With LDA+SOC, we obtain for a freestanding sheet of SeTeZr (bilayer, 180° twist, Se on top of Se) a calculated E_gap of 0.0 eV. With DFT-PBEsol, we obtain for a freestanding sheet of MoSTe (two monolayers stacked with a 180° twist, sulfur above tellurium) (remark: doubtful: so small a gap may close between the k-points) a calculated E_gap of 0.0 eV. Calculations on Ti4AlInN2 [P-3m1] (2 + 2 superlattice) with DFT-PBEsol yield a calculated E_gap of 0.0 eV. Calculations on MoN₂Nb [P3̄m1] with DFT-PBEsol yield a calculated E_gap of 0.0 eV. Calculations on Sn2Ge2SSeTe2 [Pm] (4 + 4 superlattice) with DFT (LDA) yield a calculated E_gap of 0.3 eV. Calculations on Fe6NiPt [P4/mmm] (1 + 1 superlattice) with DFT-PBEsol yield a calculated E_gap of 0.0 eV. Calculations on BiLi₂NbO₆ [R3̄] (1/1 SL) with HSE06@PBE yield a calculated E_gap of 2.7 eV. Calculations on a sheet of CuAl2S4 (two layers, turned 180°, S over S) with PBEsol+D3(BJ) yield a calculated E_gap of 0.0 eV. With RPBE, we obtain for MoSSe₃W [P3m1] (2/2 SL) a calculated E_gap of 0.7 eV. With TASK, we obtain for Al₂GaInP₄ [Pm] (2/2 SL) a calculated E_gap of 2.1 eV. With PBE0, we obtain for NbO₈Sc₂Ta [Cmmm] (1/1 SL) a calculated E_gap of 4.5 eV. Calculations on Al₃As₂InP₂ [Pmm2] (2/2 SL) with DFT-PBEsol yield a calculated E_gap of 1.1 eV.